Simulation summary

According to PBEsol, monoclinic La4N3HF2 (Pm) has a mean distance from F to its 4 nearest neighbours of 2.687 Å and a mean distance from H to its 4 nearest neighbours of 2.550 Å.